First-principles data

compound & space group & case & method & remark & C$_{Q}$(⁴⁷Ti) [MHz] & electric field gradient asymmetry parameter \\
\hline
rutile TiO$_{2}$ & #136 & vanadium at the Ti position, charge 0, spin 1/2, about C2v symmetry, nucleus: Ti with 6 O at 1.94 to 1.98 Å, 3.58 Å from the atom with the most spin, mean of 4 alike & HSE06 hybrid DFT & not checked against measurements; its structure isn't quite that of the measured centre & -18.1 & 0.38 \\